Computed values

anatase TiO2, migration of the C_O–V_O pair, path: the lowest for long-range travel along one line, charge 0
functional: HSE06
remark: a rival form or path lies close; not checked against measurements
lowest principal value of the saddle's elastic dipole less the ground state's orientation average (positive if it expands the crystal): -1.0 eV
middle principal value of the saddle's elastic dipole less the ground state's orientation average (positive if it expands the crystal): 2.2 eV
highest principal value of the saddle's elastic dipole less the ground state's orientation average (positive if it expands the crystal): 8.3 eV

monoclinic HfO2 (P21/c), Cu migration by the interstitial mechanism, path: the lowest for long-range travel, charge +2
functional: PBEsol
remark: a rival form or path lies close; the supercell may bias an open shell's anisotropy; not checked against measurements
lowest principal value of the saddle's elastic dipole less the ground state's orientation average (positive if it expands the crystal): 0.5 eV
middle principal value of the saddle's elastic dipole less the ground state's orientation average (positive if it expands the crystal): 10.3 eV
highest principal value of the saddle's elastic dipole less the ground state's orientation average (positive if it expands the crystal): 16.2 eV

cubic TaC, B_i diffusion, path: the lowest for long-range travel
functional: RPBE
remark: a rival form or path lies close; not checked against measurements
lowest principal value of the saddle's elastic dipole less the ground state's orientation average (positive if it expands the crystal): -4.3 eV
middle principal value of the saddle's elastic dipole less the ground state's orientation average (positive if it expands the crystal): -1.8 eV
highest principal value of the saddle's elastic dipole less the ground state's orientation average (positive if it expands the crystal): 22.6 eV

zinc-blende GaSb, H_i diffusion, path: the lowest for long-range travel, charge +1
functional: HSE06
remark: a rival form or path lies close; not checked against measurements
lowest principal value of the saddle's elastic dipole less the ground state's orientation average (positive if it expands the crystal): -3.1 eV
middle principal value of the saddle's elastic dipole less the ground state's orientation average (positive if it expands the crystal): -1.6 eV
highest principal value of the saddle's elastic dipole less the ground state's orientation average (positive if it expands the crystal): -0.6 eV

4H-SiC, migration of the Ga_Si–V_Si pair, path: the lowest for long-range travel within one plane, charge -1
functional: HSE06
remark: a rival form or path lies close; the pair may not be bound; the supercell may bias an open shell's anisotropy; not checked against measurements
lowest principal value of the saddle's elastic dipole less the ground state's orientation average (positive if it expands the crystal): 6.0 eV
middle principal value of the saddle's elastic dipole less the ground state's orientation average (positive if it expands the crystal): 8.6 eV
highest principal value of the saddle's elastic dipole less the ground state's orientation average (positive if it expands the crystal): 33.1 eV

diamond cubic Si (Fd-3m), Co migration by the interstitial mechanism, path: the lowest for long-range travel, charge 0
functional: DD-r2SCAN
remark: a rival form or path lies close; the same calculation in r2SCAN missed its lab check
lowest principal value of the saddle's elastic dipole less the ground state's orientation average (positive if it expands the crystal): 1.8 eV
middle principal value of the saddle's elastic dipole less the ground state's orientation average (positive if it expands the crystal): 2.6 eV
highest principal value of the saddle's elastic dipole less the ground state's orientation average (positive if it expands the crystal): 4.2 eV

β-Ga2O3, B_i diffusion, path: the lowest for long-range travel along one line, charge +3
functional: PBEsol
remark: a rival form or path lies close; not checked against measurements
lowest principal value of the saddle's elastic dipole less the ground state's orientation average (positive if it expands the crystal): -5.9 eV
middle principal value of the saddle's elastic dipole less the ground state's orientation average (positive if it expands the crystal): 1.7 eV
highest principal value of the saddle's elastic dipole less the ground state's orientation average (positive if it expands the crystal): 4.1 eV

HfSiO4 (I41/amd), P migration by the interstitial mechanism, path: the lowest for long-range travel along one line, charge -1
functional: r2SCAN
remark: not checked against measurements
lowest principal value of the saddle's elastic dipole less the ground state's orientation average (positive if it expands the crystal): -12.2 eV
middle principal value of the saddle's elastic dipole less the ground state's orientation average (positive if it expands the crystal): -2.8 eV
highest principal value of the saddle's elastic dipole less the ground state's orientation average (positive if it expands the crystal): 9.8 eV

alpha-Al2O3 (#167), Mg_i diffusion, path: the lowest for long-range travel, charge +2
functional: HSE06
remark: not checked against measurements
lowest principal value of the saddle's elastic dipole less the ground state's orientation average (positive if it expands the crystal): 5.9 eV
middle principal value of the saddle's elastic dipole less the ground state's orientation average (positive if it expands the crystal): 10.4 eV
highest principal value of the saddle's elastic dipole less the ground state's orientation average (positive if it expands the crystal): 31.8 eV

C (#227), Sb_i diffusion, path: the lowest for long-range travel, charge 0
functional: PBEsol
remark: a rival form or path lies close; the same calculation in r2SCAN missed its lab check
lowest principal value of the saddle's elastic dipole less the ground state's orientation average (positive if it expands the crystal): -38.9 eV
middle principal value of the saddle's elastic dipole less the ground state's orientation average (positive if it expands the crystal): -0.9 eV
highest principal value of the saddle's elastic dipole less the ground state's orientation average (positive if it expands the crystal): 49.9 eV

rock-salt MgO, P_i diffusion, path: the lowest for long-range travel, charge -1
functional: HSE06
remark: not checked against measurements
lowest principal value of the saddle's elastic dipole less the ground state's orientation average (positive if it expands the crystal): -3.5 eV
middle principal value of the saddle's elastic dipole less the ground state's orientation average (positive if it expands the crystal): -3.4 eV
highest principal value of the saddle's elastic dipole less the ground state's orientation average (positive if it expands the crystal): 15.5 eV

wurtzite ZnO, C_i diffusion, path: the lowest for long-range travel within one plane, charge +2
functional: PBEsol
remark: a rival form or path lies close; not checked against measurements
lowest principal value of the saddle's elastic dipole less the ground state's orientation average (positive if it expands the crystal): -7.5 eV
middle principal value of the saddle's elastic dipole less the ground state's orientation average (positive if it expands the crystal): -1.5 eV
highest principal value of the saddle's elastic dipole less the ground state's orientation average (positive if it expands the crystal): 0.6 eV

hexagonal La2O3 (#164), Zr_i diffusion, path: the lowest for long-range travel within one plane, charge +4
functional: HSE06
remark: not checked against measurements
lowest principal value of the saddle's elastic dipole less the ground state's orientation average (positive if it expands the crystal): -0.9 eV
middle principal value of the saddle's elastic dipole less the ground state's orientation average (positive if it expands the crystal): 7.0 eV
highest principal value of the saddle's elastic dipole less the ground state's orientation average (positive if it expands the crystal): 9.2 eV

w-AlN, Zn_i diffusion, path: the lowest for long-range travel within one plane, charge 0
functional: r2SCAN
remark: a rival form or path lies close; not checked against measurements
lowest principal value of the saddle's elastic dipole less the ground state's orientation average (positive if it expands the crystal): -1.3 eV
middle principal value of the saddle's elastic dipole less the ground state's orientation average (positive if it expands the crystal): 1.4 eV
highest principal value of the saddle's elastic dipole less the ground state's orientation average (positive if it expands the crystal): 5.0 eV

CuAu-type InGaAs2, C_i diffusion, an ordered alloy, path: the lowest for long-range travel within one plane, charge +2
functional: PBEsol
remark: a rival form or path lies close; not checked against measurements
lowest principal value of the saddle's elastic dipole less the ground state's orientation average (positive if it expands the crystal): -4.4 eV
middle principal value of the saddle's elastic dipole less the ground state's orientation average (positive if it expands the crystal): 3.8 eV
highest principal value of the saddle's elastic dipole less the ground state's orientation average (positive if it expands the crystal): 5.4 eV